First-principles data

crystal, symmetry, system, method, remark, result
α-cristobalite SiO2(101) with 4.9 single silanols per nm², -, "band of the bend of OH bonded to Hf and Si (the higher in wavenumber of 2 such; one mode per cell) at the reacting site after the step Ta-O-H* + HfCl4 → Ta-O-HfCl3* + HCl (earlier: TaCl5 binds at O-H and loses Cl as HCl, then H2O replaces the grafted group's Cl with OH, releasing HCl (four times)), 1.6 nm² cell", r2SCAN+rVV10, such values missed their lab check in r2SCAN+rVV10; the product may have lower forms, harm. freq. 1061 1/cm
wurtzite ZnO, P63mc, "F on O's site next to a vacancy of Zn, net spin 1 μB at charge 0 and 0 μB at charge -1", r2SCAN, "such barriers missed their lab check, and real ones can be far lower", "classical electron trapping barrier from configuration-coordinate potential energy curves, defect charge 0 before capture 0.38 eV; Marcus activation energy for electron capture by the defect in charge state 0 0.49 eV; classical barrier for hole capture at charge state -1 (configuration-coordinate diagram) 0.00 eV; Eb (Marcus), hole capture, q = -1 0.00 eV"
OsAl, Pm-3m, "free-standing 1.47 nm diameter [100] nanowire, 38 atoms per repeat, as Al19Os19", RPBE on rescaled r2SCAN geometries, functionals differ widely on its moments, DOS at EF 0.870 states/(eV atom)
"bare Ge(100), with buckled dimers (p(2×2))", -, "C atom (bonded to H and 2 C) of intact adsorbed hexafluoroacetylacetone (enol), coverage 0.78 per nm²", HSE06 ΔSCF on r2SCAN+rVV10 geometries, not checked against measurements, C 1s core-level shift relative to C bonded to H and 2 C in gas-phase Hhfac -2.46 eV
"In-Ga-Zn oxide (amorphous, 2:3:1 metal atomic ratio)", -, "O atom (bonded to 1 Ga and 2 Zn; to 1 Ga and 3 Zn without the defect; 3.55 Å from the defect) at interstitial H (charge -1; as a hydroxyl; nearest metals In at 2.3 Å, Ga at 2.5 Å, Ga at 2.6 Å, Ga at 2.7 Å and Zn at 3.0 Å)", r2SCAN, "such values missed their lab check; a learned potential made the glass; metals trap two of the electrons, and in HSE06 such forms are almost never as stable as charge +1; includes a lasting rearrangement of the glass", nuclear quadrupole coupling constant C_Q of ¹⁷O 4.43 MHz; quadrupolar asymmetry parameter ηQ 0.42
m-HfO2, -, "interstitial Li adjacent to N on the O site, charge -1, spin 1/2, on the O site with 4 Hf at a mean 2.20 Å, about C1 symmetry, nucleus: Hf with 7 O at 2.05 to 2.24 Å, 3.41 Å from the atom with the most spin", DD-PBE0 on HSE06 geometries, "hardly checked against measurements for such a metal; this charge is never the stable one; the orbital term is left out, and may be large; the isotropic part lacks core polarization", isotropic component of the ¹⁷⁷Hf hyperfine tensor 23.8 MHz; dipolar ¹⁷⁷Hf hyperfine coupling constant T (A∥ = a_iso + 2T) -1.02 MHz
H-terminated Si(110) (one H per surface Si) after addition of 3.2 HF per nm², -, "recoil ejection of H from the surface, H bonded to 1 surface Si atom and 0.03 Å lower than the highest atom, initial velocity along the outward normal, 1.25 nm² supercell, T = 0 K", r2SCAN, this method missed its lab check on differences between elements' cohesive energies, "unrelaxed binding energy of H (cost of removal as a neutral atom, all atoms fixed) 3.87 eV"
wurtzite AlN, "P63mc, no. 186", "Si on the Al site adjacent to Ca on the Al site, charge +1, spin 1/2, about C1 symmetry, nucleus: Ca with 5 N at 2.17 to 2.88 Å, part of the defect, 2.22 Å from the atom with the most spin", DD-PBE0 on HSE06 geometries, the isotropic part lacks core polarization, ⁴³Ca Fermi contact coupling -17.1 MHz; anisotropic ⁴³Ca hyperfine constant b (A∥ = a + 2b) -8.16 MHz
PtAl2, Fm-3m, "free-standing 1.46 nm thick (110) film, 7 atomic layers", PBEsol on rescaled r2SCAN geometries, not checked against measurements, energy per atom relative to the bulk crystal at 0 K 0.222 eV atom⁻¹; surface excess energy based on nominal area at 0 K 1.52 J/m²
reaction IrCl(CO)* → IrCl* + CO* on Si-terminated IrSi(011) (axes b < a < c) precovered with 2.5 Cl per nm², -, cell cross-section 1.57 nm^2, harmonic transition-state theory on RPBE//rev-vdW-DF2, an adsorbed state may be short-lived, log10 of the rate constant of the forward reaction in s⁻¹ at 200 °C 3.9; log10 of the rate constant of the forward reaction in s⁻¹ at 300 °C 5.4; log10 of the rate constant of the forward reaction in s⁻¹ at 400 °C 6.5
monoclinic ZrO2, "P21/c, no. 14", "interstitial C, M_tot = 0 μ_B at q = +2, M_tot = 1 μ_B at q = +1", HSE06, one charge is never the lowest (negative U), double donor level (+2/+1) above Ev 3.71 eV; double donor level (+2/+1) below Ec 1.58 eV
"MFM capacitor at V = 0 (film: Pca21 Hf0.5Zr0.5O2 (001), both electrodes: TiN (111) with Ti termination)", -, "t = 8 cation layers, ordered alloy, B1 TiN strain-matched to the film, abrupt monodomain model, P = 0 for cubic fluorite, 1/2 excess H per outermost cation at the top interface, P pointing from bottom to top", PBEsol on r2SCAN+rVV10 geometries, not checked against measurements; the reference film became distorted at an interface, top-interface CBO shift from the stoichiometric-interface value 0.96 eV
amorphous oxide of Ga and Zn in the atomic ratio 1:2, -, "Ga atom (bonded to 4 O; 3.76 Å from the defect) at interstitial H (charge -1; as a hydroxyl; nearest metals Zn at 2.4 Å, Zn at 2.4 Å, Zn at 2.7 Å, Zn at 2.9 Å and Ga at 3.3 Å)", r2SCAN, "not checked against measurements; a learned potential made the glass; metals trap two of the electrons, and in HSE06 such forms are almost never as stable as charge +1; includes a lasting rearrangement of the glass; without the cell's charged background, about 0.2 eV higher per unit of positive charge; with the core hole its sign may differ", initial-state ΔBE(Ga 1s) vs. the Ga mean in the defect-free film 0.21 eV; initial-state Ga 1s core-level binding energy shift relative to the same atom in the defect-free structure 0.22 eV
"In-Ga-Zn oxide (amorphous, 1:4:1 metal atomic ratio)", -, "O atom (of a hydroxyl; neighbours Ga at 1.93 Å (which has 4 O), Ga at 1.98 Å (5 O); H at 1.003 Å; 1.0 Å from the defect) at interstitial H (charge +1; as a hydroxyl; nearest metals Ga at 2.3 Å, Ga at 2.4 Å, Ga at 2.7 Å, Ga at 3.0 Å and Ga at 3.0 Å)", r2SCAN, "not checked against measurements; a learned potential made the glass; without the cell's charged background, about 0.2 eV higher per unit of positive charge; with the core hole its sign may differ", initial-state ΔBE(O 1s) vs. the O mean in the defect-free film 0.73 eV; initial-state O 1s core-level binding energy shift relative to the same atom in the defect-free structure 1.07 eV
Cu, "Fm-3m, no. 225", "Bi diffusing by the vacancy mechanism, substitutional on the Cu site, paired with V_Cu", r2SCAN, this method missed its lab check on differences between solutes, "activation energy for diffusion including vacancy formation, thermal equilibrium vacancies 1.45 eV; diffusion activation energy at constant vacancy concentration 0.29 eV"
α-Al2O3, "R-3c, no. 167", "La on the Al site adjacent to Hf on the Al site, charge 0, spin 1/2, about C3 symmetry, nucleus: O with 4 Al at 1.85 to 1.99 Å, 3.49 Å from the atom with the most spin, mean of 3 alike", r2SCAN on HSE06 geometries, in a test radical the isotropic part was over 25% off the all-electron value, isotropic ¹⁷O hyperfine constant A_iso -1.73 MHz; anisotropic part b of the ¹⁷O hyperfine interaction (A∥ = a_iso + 2b) -0.43 MHz